DFT results

an As dangling bond (backed by two Ga and one In) near the interface of Al2O3 on In0.5Ga0.5As(110), 1.0 Å into the In0.5Ga0.5As from interface 1, the upper (110) face of In0.5Ga0.5As against Al2O3, total charge 0, reaction: among the atoms of As• + HCl, a step that breaks As-Ga, Al-O, Al-O, Al-O, Al-Cl and O-H and forms As-Cl, Ga-O, Al-O, Al-H, O-Al, Al-O and Al-H / LC-ωPBE (remark: one path at one site in one model; may include a change elsewhere in the stack; the reactants have a lower arrangement; not checked against measurements) / initial-state energy on the reaction path, measured from the bare neutral dangling bond and isolated HCl -1.05 eV
germanium dangling bond back-bonded to three germanium atoms near the interface of HfO2 with Ge(001), 0.7 Å into the Ge from interface 2, the lower (001) face of Ge against HfO2, total charge 0, reaction: among the atoms of Ge• + HCl, a step that breaks Ge-Ge, Hf-O and O-H and forms Ge-H and Hf-Cl / LC-ωPBE (remark: one path at one site in one model; an end point may not be fully relaxed; not checked against measurements) / initial-state energy on the reaction path, measured from the bare neutral dangling bond and isolated HCl -1.20 eV
Si₂Ge-back-bonded Ge dangling bond near the interface of SiO2 with strain-free Si0.5Ge0.5(001), 0.9 Å into the Si0.5Ge0.5 from interface 1, total charge 0, reaction: Ge• + HCl → Ge-Cl + H / LC-ωPBE (remark: one path at one site in one model; the released atom ends up bonded, not free; an end point may not be fully relaxed; the path dips below its start; not checked against measurements) / initial-state energy on the reaction path, measured from the bare neutral dangling bond and isolated HCl 1.02 eV